First-principles data

formula	symmetry	theory	remark	formation energy per atom [eV atom⁻¹]
monoclinic Ge₄SSe₂Te	C2/m, #12	PET-OMAD-S (machine-learned potential)	-	-0.19
tetragonal YPdTlO₄	I4mm, #107	RPBE	doubtful: it includes the strain energy of another functional's geometry	-1.42
tetragonal Ag₃Se₂	P4̄2₁m, #113	PBE	doubtful: it includes the strain energy of another functional's geometry	-0.04
trigonal ScInN₂	P3m1, #156	PBEsol	-	-0.93